tetragonal Ba2Pd4GaSn3 in P-4m2, no. 115
functional: r2SCAN
4p-projected electron count per Ga site in the occupied bands: 2.1
occupied Ga 4p band centre relative to E_F: -2.58 eV
5s-projected electron count per Sn site in the occupied bands: 1.5
occupied Sn 5s band centre relative to E_F: -7.39 eV
5p-projected electron count per Sn site in the occupied bands: 2.9
occupied Sn 5p band centre relative to E_F: -2.54 eV

tetragonal MnNi14Ge in P4/mmm, no. 123
functional: r2SCAN
3d-projected electron count per Mn site in the occupied bands: 5.7
occupied Mn 3d band centre relative to E_F: -2.76 eV
3d-projected electron count per Ni site in the occupied bands: 8.8
occupied Ni 3d band centre relative to E_F: -2.28 eV
4s-projected electron count per Ge site in the occupied bands: 1.5
occupied Ge 4s band centre relative to E_F: -10.13 eV

tetragonal Ca2IrPt3Ge4 in P-4m2, no. 115
functional: r2SCAN
4p-projected electron count per Ge site in the occupied bands: 3.0
occupied Ge 4p band centre relative to E_F: -4.11 eV

rhombohedral Ba2AuZn in R3m, no. 160
functional: r2SCAN+rVV10
5p-projected electron count per Ba site in the occupied bands: 6.0
occupied Ba 5p band centre relative to E_F: -14.36 eV
5d-projected electron count per Au site in the occupied bands: 9.8
occupied Au 5d band centre relative to E_F: -4.77 eV
3d-projected electron count per Zn site in the occupied bands: 10
occupied Zn 3d band centre relative to E_F: -7.50 eV

Nb2VGa2 in P4/mbm
functional: r2SCAN
4p-projected electron count per Ga site in the occupied bands: 2.3
occupied Ga 4p band centre relative to E_F: -2.80 eV

monoclinic C5H6N4O5 in P21/c, no. 14
functional: r2SCAN+rVV10
2p-projected electron count per C site in the occupied bands: 2.7
mean energy of the filled carbon 2p states measured from the valence band edge: -5.11 eV
1s-projected electron count per H site in the occupied bands: 0.6
mean energy of the filled hydrogen 1s states measured from the valence band edge: -6.66 eV
2p-projected electron count per O site in the occupied bands: 4.5
mean energy of the filled oxygen 2p states measured from the valence band edge: -3.14 eV

orthorhombic CsMnThS3 in Cmcm, no. 63
functional: r2SCAN+rVV10
5p-projected electron count per Cs site in the occupied bands: 6.0
occupied Cs 5p band centre relative to E_F: -10.00 eV
3d-projected electron count per Mn site in the occupied bands: 5.5
occupied Mn 3d band centre relative to E_F: -3.39 eV
6d-projected electron count per Th site in the occupied bands: 2.5
5f-projected electron count per Th site in the occupied bands: 0.6

C26H28CoF2N4O10 in P-1
functional: r2SCAN+rVV10
2p-projected electron count per C site in the occupied bands: 2.6
mean energy of the filled carbon 2p states measured from the valence band edge: -5.78 eV
2p-projected electron count per O site in the occupied bands: 4.8
mean energy of the filled oxygen 2p states measured from the valence band edge: -4.56 eV
2p-projected electron count per F site in the occupied bands: 5.3
mean energy of the filled fluorine 2p states measured from the valence band edge: -6.70 eV

triclinic CsSrTiI6 in P1, no. 1
functional: r2SCAN+U+rVV10
5p-projected electron count per Cs site in the occupied bands: 6.0
mean energy of the filled cesium 5p states measured from the valence band edge: -7.59 eV
3d-projected electron count per Ti site in the occupied bands: 2.5
mean energy of the filled titanium 3d states measured from the valence band edge: -1.65 eV
5p-projected electron count per I site in the occupied bands: 5.5
mean energy of the filled iodine 5p states measured from the valence band edge: -1.74 eV

orthorhombic La6Zn5Sb in Cmmm, no. 65
functional: r2SCAN
5d-projected electron count per La site in the occupied bands: 2.6
occupied La 5d band centre relative to E_F: -1.59 eV
4f-projected electron count per La site in the occupied bands: 0.2
occupied La 4f band centre relative to E_F: -1.04 eV
3d-projected electron count per Zn site in the occupied bands: 9.9
occupied Zn 3d band centre relative to E_F: -7.11 eV

orthorhombic ScMnPt2 in Pmmm, no. 47
functional: r2SCAN
3d-projected electron count per Sc site in the occupied bands: 1.9
occupied Sc 3d band centre relative to E_F: -3.08 eV
3d-projected electron count per Mn site in the occupied bands: 5.4
occupied Mn 3d band centre relative to E_F: -3.58 eV
5d-projected electron count per Pt site in the occupied bands: 9.1
occupied Pt 5d band centre relative to E_F: -3.76 eV

monoclinic NiRhTe4 in P2/m, no. 10
functional: r2SCAN+rVV10
3d-projected electron count per Ni site in the occupied bands: 8.8
occupied Ni 3d band centre relative to E_F: -2.43 eV
4d-projected electron count per Rh site in the occupied bands: 8.4
occupied Rh 4d band centre relative to E_F: -2.77 eV
5s-projected electron count per Te site in the occupied bands: 1.9
occupied Te 5s band centre relative to E_F: -11.63 eV

Gd4GeO8 in Pnma
functional: r2SCAN
4p-projected electron count per Ge site in the occupied bands: 1.0
mean energy of the filled germanium 4p states measured from the valence band edge: -4.35 eV
2p-projected electron count per O site in the occupied bands: 4.9
mean energy of the filled oxygen 2p states measured from the valence band edge: -2.16 eV

monoclinic Mg2Sn2Bi in P21/m, no. 11
functional: r2SCAN+rVV10
6p-projected electron count per Bi site in the occupied bands: 3.6
occupied Bi 6p band centre relative to E_F: -2.83 eV

cubic CsAlO2 (cesium aluminate) in Fd-3m, no. 227
functional: r2SCAN
5p-projected electron count per Cs site in the occupied bands: 5.9
mean energy of the filled cesium 5p states measured from the valence band edge: -7.46 eV
3p-projected electron count per Al site in the occupied bands: 0.8
mean energy of the filled aluminum 3p states measured from the valence band edge: -3.16 eV
2p-projected electron count per O site in the occupied bands: 5.3
mean energy of the filled oxygen 2p states measured from the valence band edge: -1.84 eV

Cr2Ti3Sb(PO4)6 in P1
functional: r2SCAN+U
3d-projected electron count per Cr site in the occupied bands: 4.3
mean energy of the filled chromium 3d states measured from the valence band edge: -1.90 eV
3d-projected electron count per Ti site in the occupied bands: 1.9
mean energy of the filled titanium 3d states measured from the valence band edge: -5.33 eV
5s-projected electron count per Sb site in the occupied bands: 1.7
mean energy of the filled antimony 5s states measured from the valence band edge: -6.53 eV